Calculated properties

Y in place of Hf paired with a vacancy of O at the 180° domain wall on (010) in polar orthorhombic (Pca21) HfO2 (with the tetragonal pattern reversed and the polar layers in register, which is locally Pbca, charge +1, defect at (0, 0, 0) and (0.25, -0.25, -0.25) of the non-polar parent's cell, 3-fold O site, one defect per 53 Å² of wall, wall moving with oxygen staying in its cation tetrahedron) was studied in PBEsol on r2SCAN+rVV10 geometries (remark: not checked against measurements), where its pristine-wall migration barrier for the same area of wall equals 1.937 eV.

Within CCSD(T)//ωB97X-D3(BJ), the gas-phase electron-impact dissociative ionization e + Ru(O2CH)2 → Ru(O2CH)⁺ + O2CH + 2e (remark: not checked against measurements) is found to have a thermodynamic energy threshold E_thr at 0 K of 12.51 eV.

the gas-phase dissociative ionization e⁻ + n-C4H10 → nBu + H⁺ + 2 e⁻ (parent molecule: butane) was studied in ωB97M-V//ωB97X-D3(BJ), where its thermodynamic energy threshold E_thr at 0 K equals 17.73 eV.

atomic H adsorbed on Mo(110) precovered with 9.1 C per nm² (1.75 nm² cell) was studied in RPBE//rev-vdW-DF2 (remark: the same calculation in rev-vdW-DF2 missed its lab check on clean surfaces; the surface itself rearranges; the layer rearranges into a lower form than its reference; may include a further rebuilding of the surface; the clean surface's cell may differ in width), where its change in E_ads with respect to the pristine surface (positive = less strongly bound) equals -0.60 eV.

The ligand transfer F* + SiHCl(CH3)2 → Cl* + SiHF(CH3)2, which hands Cl to a top Y atom (originally bonded to 8 F) on (010) surface of YF3 (1.66 nm² cell) was studied in RPBE//r2SCAN+rVV10 (remark: r2SCAN+rVV10 missed its lab check on barriers; this method's largest rise lies between other states), where its reaction barrier with respect to the adsorbed reactant equals 0.95 eV, its energy of the transition state relative to the isolated reactants equals 1.27 eV, its reverse barrier height referenced to the adsorbed products equals 1.07 eV and its overall activation barrier including product desorption (maximum energy increase from any state to a subsequent one) equals 1.36 eV.

Within ωB97M-V//PBE0-D3(BJ), the gas-phase reaction Sn(NMe2)2(OiPr)2 → Sn(NMe2)(OiPr)2 + NMe2 (remark: not checked against measurements; unsure, as CCSD(T) disagrees) is found to have a bond-breaking enthalpy at 298 K of 246.0 kJ mol⁻¹, a reaction Gibbs energy, Δ_rG, at T = 298 K and p = 1 bar of 182 kJ mol⁻¹, a reaction Gibbs energy, Δ_rG, at T = 500 K and p = 1 bar of 137 kJ mol⁻¹ and a reaction Gibbs energy, Δ_rG, at T = 700 K and p = 1 bar of 93 kJ mol⁻¹.

Within HSE06 on r2SCAN geometries, an O atom (bonded to 1 Ga and 3 Zn; 3.30 Å from the defect) at an O vacancy holding two H (charge 0; as two H on metals; the missing O was bonded to 1 In, 1 Ga and 1 Zn; nearest metals Ga at 2.2 Å, Zn at 2.2 Å, In at 2.3 Å, Zn at 3.3 Å and Zn at 3.5 Å) in a-InGaZnO (In:Ga:Zn = 1:3:6) (remark: such values missed their lab check; a learned potential made the glass) is found to have a ¹⁷O C_Q of 0.83 MHz.

the gas-phase reaction HF → F + H was studied in a collision-limit estimate on ωB97M(2)//PBE0-D3(BJ) with Lindemann falloff (remark: not checked against measurements), where its log10 of the upper limit to the rate constant in s⁻¹ at 300 °C in 100 Pa of N2 equals -43.7.

Within r2SCAN+rVV10//rev-vdW-DF2, the formation of RuCl(CO)3* and SiCl4* from RuCl2(CO)3* and SiCl3* on the Ru/Si-terminated (110) facet of CsCl-structured RuSi (remark: the same calculation in rev-vdW-DF2 missed its lab check; only an estimate, as no saddle converged; further bonds break past the saddle; the top lies below the separated reactants or products) is found to have a reaction barrier referenced to the separately adsorbed reactants of 0.59 eV.

wurtzite ZnO containing 50 at.% magnesium relative to total cations ((0001) film at +1% biaxial strain, one quasi-random Zn24Mg24O48 cell, single domain) was studied in DFT-PBEsol (remark: not checked against measurements), where its 33 component of the piezoelectric stress tensor e equals 1.70 C/m2, its 31 component of the piezoelectric stress tensor e equals -0.61 C/m2, its 15 component of the piezoelectric stress tensor e equals -0.40 C/m2 and its e31,f equals -1.72 C/m2.

H2 dissociation (H2* → 2 H*) on Ru(0001) with 2.0 preadsorbed CH2CHCHCH2 per nm² (1.02 nm² cell) was studied in rev-vdW-DF2 (remark: this method missed its lab check on clean surfaces' barriers), where its reverse activation energy relative to the separately adsorbed products equals 0.76 eV, its TS energy vs. gas-phase reactant equals -0.37 eV and its coverage-induced shift of the transition-state energy from its clean-surface value, both relative to the gas phase equals 0.12 eV.

Within DD-PBE0, oxygen interstitial (O_i) in a-In-Ga-Zn-O with In:Ga:Zn = 4:1:1 (at a site where it rests at charge 0 as a peroxide ion, with O bonded to In at 2.12 Å, Ga at 2.18 Å, and O bonded to Zn at 1.97 Å, In at 2.12 Å) (remark: a learned potential made the glass; not checked against measurements, and a related check on crystals missed; a single hole may be bound too weakly; one site in one model; includes a lasting rearrangement of the glass; a lower form of another sort isn't counted) is found to have a (0/1-) defect level below the bottom of the conduction band of 1.09 eV, a (1-/2-) defect level below the bottom of the conduction band of 1.77 eV, a (0/1-) defect level above the top of the valence band of 1.88 eV and a (1-/2-) defect level above the top of the valence band of 1.20 eV.

Within ωB97M(2)//PBE0-D3(BJ), the gas-phase reaction BiMe2 → BiMe + Me (remark: not checked against measurements) is found to have a bond-breaking enthalpy at 298 K of 170.6 kJ mol⁻¹.

ion-pair dissociation of gaseous Zn(OH) into Zn⁺ and OH⁻ by electron impact was studied in r2SCAN-D4//ωB97X-D3(BJ) (remark: not checked against measurements), where its thermodynamic energy threshold E_thr at 0 K equals 9.74 eV.

Within LDA on r2SCAN+rVV10 geometries, an isolated slab with 6 metal-atom layers built from bulk P21/c Hf0.5Zr0.5O2 in the (-111) orientation (Hf and Zr in alternate planes, bare, doped with 1 La for Hf and 1 interstitial H per 44 Å² cell, dopants in the outermost cation layer) (remark: the same calculation in r2SCAN+rVV10 missed its lab check) is found to have a segregation energy, E(La at site) − E(La at slab centre) of -2.489 eV per La.

Within PBEsol ΔSCF on r2SCAN geometries, As on O's site in monoclinic HfO2 in P21/c (charge -1, on the O site with 3 Hf at 2.04 to 2.14 Å, atom: Hf with 6 O at 2.05 to 2.35 Å and 1 As at 2.44 Å, 2.4 Å from the defect) (remark: such values missed their lab check, which had only other elements; the frozen core may make Hf's shifts 10 to 20% too large) is found to have a binding-energy shift of the Hf 4f photoemission peak from its position in the defect-free material of -0.89 eV.